Simulation summary

Q: What does PBE+D3(BJ) give for PbSiP2 (R3m, No. 160) ((0001)-plane biaxial strain: +0.8%)?
A: The volume per atom is 25.8 Å^3/atom.